Compound  Case  Theory  Remark  Result
wurtzite ZnO(0001) surface hydroxylated with 5.6 OH/nm² at bridging sites  reaction O-H* + HfCl4 → O-HfCl3* + HCl at a full inhibitor layer of (dimethylamino)trimethylsilane (bound by SiMe3(NMe2) + H* → SiC3H9* + C2H7N; 2.8 per nm²), surface cell area 1.44 nm², p = 10 Pa  transition-state theory on optB88-vdW//r²SCAN+rVV10  not checked against measurements; a surface atom is drawn up, over an unknown barrier; from a constrained structure, not a true saddle; other bonds change too; the polar slab has an unscreened field; the top may be a constrained point on the way into the layer; with estimated vibrations  log10 of the rate constant of the reaction from the adsorbed state in s⁻¹ (250 °C) 5.0
W (110), bare  reaction MoF6 → MoF5* + F* at a full inhibitor layer of ethanol (bound by EtOH → C2H5O* + ½ H2; 6.7 per nm²), less one molecule per cell,, surface cell area 1.48 nm², p = 10 Pa  transition-state theory on optB88-vdW//r²SCAN+rVV10  not checked against measurements; each molecule is taken to wait as the bound ion; from a constrained structure, not a true saddle; the adsorbed precursor is ionized, so this holds only at about one per cell; the inhibitors move aside, over an unknown barrier; the reference layer relaxed to a lower form; the top may be a constrained point on the way into the layer; with estimated vibrations  log10 of the rate constant of the reaction from the adsorbed state in s⁻¹ (400 °C) 3.5
amorphous Al2O3 with 7.2 F per nm²  reaction [C5H15NSi]* + HfCl4 → [C5H15NSi]·HfCl4 at a full inhibitor layer of (dimethylamino)trimethylsilane (bound by SiMe3(NMe2) → SiMe3(NMe2)*; 0.9 per nm²), 1.11 nm² cell, gas at 10 Pa  transition-state theory on ωB97M-V//r²SCAN+rVV10  not checked against measurements; one patch of a glass that a learned potential made; the slab has a lower form; with estimated vibrations  log10 of the rate constant of the reaction from the adsorbed state in s⁻¹ (250 °C) -13.4
Si₀.₅Ge₀.₅(100)-(2×1):H (1 H per dimer atom)  reaction Ge-H* + MoF6 → Ge-MoF5* + HF, surface cell area 1.22 nm², p = 10 Pa  transition-state theory on rev-vdW-DF2//r²SCAN+rVV10  this method missed its lab check on sticking probabilities; a higher saddle may lie on the way; an electron probably moves on adsorption; one random arrangement of the alloy; the path was followed in a higher electronic state; with estimated vibrations  log10 of the rate constant of the reaction from the adsorbed state in s⁻¹ (250 °C) -2.7
amorphous HfO2 with 6.7 OH per nm²  reaction HfCl4 → HfCl3* + Cl* at a full inhibitor layer of isopropanol (bound by iPrOH + OH* → C3H7O* + H2O; 5.0 per nm²), 1.19 nm² cell, gas at 10 Pa  transition-state theory on r²SCAN+rVV10  not checked against measurements; from a constrained structure, not a true saddle; one patch of a glass that a learned potential made; with estimated vibrations  log10 of the rate constant of the reaction from the adsorbed state in s⁻¹ (250 °C) 0.1
clean TiN(100)  reaction Mo(CO)6 → Mo(CO)5* + CO* at a full inhibitor layer of methanesulfonic acid (bound by MeSO3H → CH3SO3* + ½ H2; 5.6 per nm²), less one molecule per cell,, surface cell area 1.78 nm², p = 10 Pa  transition-state theory on optB88-vdW//r²SCAN+rVV10  not checked against measurements; a surface atom is drawn up, over an unknown barrier; from a constrained structure, not a true saddle; its electronic state is in doubt; with estimated vibrations  log10 of the rate constant of the reaction from the adsorbed state in s⁻¹ (250 °C) -30.5
Cu (110), bare  reaction Hf(NMe2)4 → Hf(NMe2)3* + NMe2* (Hf(NMe2)4 = tetrakis(dimethylamido)hafnium) at a full inhibitor layer of aniline (bound by aniline → C6H6N* + ½ H2; 3.7 per nm²), less one molecule per cell,, surface cell area 1.08 nm², p = 10 Pa  transition-state theory on rev-vdW-DF2//r²SCAN+rVV10  not checked against measurements; with estimated vibrations  log10 of the rate constant of the reaction from the adsorbed state in s⁻¹ (250 °C) 3.9
amorphous SiO₂ with 4.1 OH/nm²  reaction O-[C3H9Si]* + SiH2I2 → O-SiH2I* + [C3H9Si]I at a full inhibitor layer of (dimethylamino)trimethylsilane (bound by SiMe3(NMe2) + H* → SiC3H9* + C2H7N; 2.8 per nm²), less one molecule per cell,, surface cell area 1.45 nm², p = 10 Pa  transition-state theory on optB88-vdW//r²SCAN+rVV10  not checked against measurements; one patch of a glass that a learned potential made; the slab has a lower form; with estimated vibrations  log10 of the rate constant of the reaction from the adsorbed state in s⁻¹ (400 °C) -4.9
Mo (110), bare  reaction Mo(CO)6 → Mo(CO)5* + CO* at a full inhibitor layer of trimethylamine (bound by NMe3 → C3H8N* + ½ H2; 3.3 per nm²), surface cell area 1.54 nm², p = 10 Pa  transition-state theory on rev-vdW-DF2//r²SCAN+rVV10  not checked against measurements; from a constrained structure, not a true saddle; the rate leaves out the wait in a deeper state, so may be far too fast; the top may be a constrained point on the way into the layer; the top may be too high; with estimated vibrations  log10 of the rate constant of the reaction from the adsorbed state in s⁻¹ (250 °C) 7.2; log10 of the reverse rate constant in s⁻¹ (250 °C) -6.3; log10 of the reaction probability per collision (250 °C) -6.1
amorphous Ta₂O₅ with 4.7 OH/nm²  reaction Mo(MeCp)(CO)2(NO) → Mo(CO)2(NO)* + MeCp* (Mo(MeCp)(CO)2(NO) = dicarbonyl(methylcyclopentadienyl)(nitrosyl)molybdenum), surface cell area 1.27 nm², p = 10 Pa  transition-state theory on rev-vdW-DF2//r²SCAN+rVV10  this method missed its lab check on sticking probabilities; one patch of a glass that a learned potential made; the saddle may be that of another motion; the slab has a lower form; with estimated vibrations  log10 of the rate constant of the reaction from the adsorbed state in s⁻¹ (250 °C) -4.6
Ru (0001), bare  reaction [C8H18O3P]H* + Hf(NMe2)4 → [C8H18O3P]Hf(NMe2)3* + HNMe2 (Hf(NMe2)4 = tetrakis(dimethylamido)hafnium) at a full inhibitor layer of octylphosphonic acid (bound by OctPO3H2 → PC8H18O3* + ½ H2; 5.7 per nm²), surface cell area 1.57 nm², p = 10 Pa  transition-state theory on rev-vdW-DF2//r²SCAN+rVV10  not checked against measurements; a lower path may exist; an inhibitor lifts off the surface, over an unknown barrier; from a constrained structure, not a true saddle; with estimated vibrations  log10 of the rate constant of the reaction from the adsorbed state in s⁻¹ (250 °C) -86.5
wurtzite-type CoO(0001) surface with a bridging OH coverage of 5.7 nm⁻² (model of the native oxide of Co)  reaction O-H* + Ru(tmm)(CO)3 → O-Ru(CO)3(tmm·H)* (Ru(tmm)(CO)3 = tricarbonyl(trimethylenemethane)ruthenium) at a full inhibitor layer of ethanol (bound by EtOH + OH* → C2H5O* + H2O; 5.7 per nm²), less one molecule per cell,, surface cell area 1.40 nm², p = 10 Pa  transition-state theory on optB88-vdW//r²SCAN+rVV10  not checked against measurements; a higher saddle may lie on the way; from a constrained structure, not a true saddle; the constraint may raise the top; this method nearly closes the oxide's gap; with estimated vibrations  log10 of the rate constant of the reaction from the adsorbed state in s⁻¹ (250 °C) -12.3